ligand-exchange pathway from HfHI3 + BH3 to HfH2I2 + BH2I in the gas phase by collision-limit rate theory on PBE0-D3(BJ)//ωB97X-D3(BJ) (remark: not checked against measurements; no saddle was found, and the real rate may be far lower; the pair may be trapped as a complex) -> base-10 logarithm of an upper limit to the limiting high-pressure rate constant k∞ in cm³ molecule⁻¹ s⁻¹ at 100 °C -25.3, base-10 logarithm of an upper limit to the limiting high-pressure rate constant k∞ in cm³ molecule⁻¹ s⁻¹ at 200 °C -21.5, base-10 logarithm of an upper limit to the limiting high-pressure rate constant k∞ in cm³ molecule⁻¹ s⁻¹ at 300 °C -19.1, base-10 logarithm of an upper limit to the limiting high-pressure rate constant k∞ in cm³ molecule⁻¹ s⁻¹ at 400 °C -17.3
(0001) surface of β-Si3N4 covered with NH2 (6.0 nm⁻²) and NH (6.0 nm⁻²), reaction N-H* + YCp3 → N-Y(C5H5)2* + CpH (first ligand exchange), 1.50 nm² supercell by r²SCAN+rVV10 -> saddle-point distance R(H···C) of the bond formed in the reaction 1.24 Å, saddle-point distance R(Y···N) of the bond formed in the reaction 2.41 Å, TS bond length of the scissile N-H bond 1.65 Å, Y-C distance at the transition state (a bond that the reaction breaks, shortest of 5) 2.79 Å, Y-C distance at the transition state (a bond that the reaction breaks, longest of 5) 3.04 Å, lower bound on the magnitude of the TS imaginary frequency 359 cm-1
bare Ru(0001), one impact of a neutral 25 eV H atom, incident along the normal, on a line that passes 0.77 Å from Ru at the top and 1.30 Å from Ru 2.0 Å below the top, slab at 0 K, at the moment of the greatest force on the projectile by r²SCAN+rVV10 on r²SCAN geometries (remark: not checked against measurements; one trajectory, not a mean; leaves out the loss to the electrons, which may be larger) -> potential energy referenced to the undisturbed surface and a distant projectile 18.37 eV
GaAs (#216), ordered Mn-for-Ga substitution (1 per 8 Ga sites), F-43m Ga7MnAs8 cell, zero net charge, (111)[11-2] shear deformation with all other strains free to relax by r²SCAN (remark: on a k-mesh that may miss the band edges) -> calculated HOMO–LUMO gap under 17.5% shear strain (zero if the impurity introduces free carriers) 0.00 eV, calculated HOMO–LUMO gap under 21% shear strain (zero if the impurity introduces free carriers) 0.00 eV, calculated HOMO–LUMO gap under 24.5% shear strain (zero if the impurity introduces free carriers) 0.00 eV, calculated HOMO–LUMO gap under 28% shear strain (zero if the impurity introduces free carriers) 0.00 eV, calculated HOMO–LUMO gap under 31.5% shear strain (zero if the impurity introduces free carriers) 0.00 eV, calculated HOMO–LUMO gap under 33.3% shear strain (zero if the impurity introduces free carriers) 0.00 eV
a-SiO2 at a surface coverage of 4.1 OH/nm², reaction O-H* + O-Ge(OH)3* → (O)2Ge(OH)2* + H2O (condensation; following O-H* + GeCl4 → O-GeCl3* + HCl and then O-GeCl3* + H2O → O-GeCl2(OH)* + HCl and then O-GeCl2(OH)* + H2O → O-GeCl(OH)2* + HCl and then O-GeCl(OH)2* + H2O → O-Ge(OH)3* + HCl; the grafted Ge is bonded to one O of the surface), 1.45 nm² supercell by HSE06-D3(BJ)//r²SCAN+rVV10 (remark: not checked against measurements; one patch of a glass that a learned potential made) -> barrier height ΔE‡ 0.68 eV
conversion of cyclo[CH(SiCl2)CHCHCHCH]* to cyclo[CH(SiCl)CHCHCHCH]* plus Cl* on the (021)-oriented, Si-terminated C49-TiSi2 slab (axes a < c < b) by r²SCAN+rVV10//rev-vdW-DF2 (remark: the same calculation in rev-vdW-DF2 missed its lab check) -> activation energy from the adsorbed reactant 0.35 eV
indium zinc oxide (amorphous, 1 In per 2 Zn), Zn atom (bonded to 4 O; 3.40 Å from the defect) at an O vacancy holding one H (charge -1; as H on metal; the missing O was bonded to 3 Zn; nearest metals Zn at 1.7 Å, Zn at 1.7 Å, Zn at 2.8 Å, Zn at 3.1 Å and In at 3.1 Å) by HSE06 on r²SCAN geometries (remark: such values missed their lab check; a learned potential made the glass; it may ionize in a larger cell; metals trap two of the electrons, and in HSE06 such forms are almost never as stable as charge +1; includes a lasting rearrangement of the glass; the sign means little, as η is near 1) -> ⁶⁷Zn NQCC (C_Q) -14.5 MHz
O-deficient site (V_O) with added N close to the a-SiO2/a-InGaZnO4 interface, 5.6 Å from interface 1 on the amorphous SiO2 side by HSE06 (remark: one site in one model; a lower state of another sort isn't counted; the passivant doesn't stay bonded at the defect; includes a wider rearrangement of the stack; an unsure charge correction; its depth differs with its charge; not checked against measurements) -> N binding energy with EF at the valence band edge of a-InGaZnO4 (free-atom reference, positive = bound) 2.36 eV
fluorite CaF2, F self-interstitial next to a substitutional Na impurity at the Ca site, charge 0, Cs symmetry, atom: the defect's F, with 2 F, 1 Na and 1 Ca as neighbours by r²SCAN (remark: the structure may be metastable in r2SCAN; the structure changed as it relaxed) -> largest principal self-force constant with all other atoms frozen 14.5 eV/Å², middle eigenvalue of the on-site force-constant matrix with all other atoms held fixed 11.4 eV/Å², self-force constant along the softest principal axis with the rest of the lattice frozen 3.48 eV/Å²
AlN, substitutional Si impurity at the Al site next to a substitutional Ge impurity at the Al site, charge -2, Cs symmetry, local vibrational mode: the only one, mainly a stretch of N-Si by r²SCAN -> change in harmonic wavenumber when the defect's silicon-28 atom is replaced by silicon-30 -7.2 cm-1, isotopic shift in harmonic frequency on replacing ¹⁴N with ¹⁵N at a site 1.65 Å from the defect's Si -25.6 cm-1
amorphous In2O3, In atom (with a share of the trapped electrons; neighbours O at 2.03, 2.18 and 2.26 Å; nearest metal In at 2.77 Å; 2.91 Å from the defect) at interstitial H (charge -1; as a hydroxyl; nearest metals In at 2.7 Å, In at 2.8 Å, In at 2.9 Å, In at 3.2 Å and In at 3.7 Å) by r²SCAN ΔSCF (remark: not checked against measurements; a learned potential made the glass; metals trap two of the electrons, and in HSE06 such forms are almost never as stable as charge +1; without the cell's charged background, about 0.2 eV higher per unit of positive charge) -> In 3d core-level shift (CLS) from the mean In binding energy in the pristine film 0.19 eV
ligand-exchange pathway from NbI5 + Al(CH3)2Cl to NbClI4 + Al(CH3)2I in the gas phase by ωB97X-D3(BJ) -> Nb-Cl distance (new bond, first product) 2.30 Å, Mayer's bond order for the new niobium-chlorine bond in the first-listed product 1.17, q_Hirshfeld(Nb) in product 1 0.51 e, Al-I distance (new bond, second product) 2.47 Å, Mayer bond order of the new Al-I bond in the second product 1.13, q_Hirshfeld(Al) in product 2 0.53 e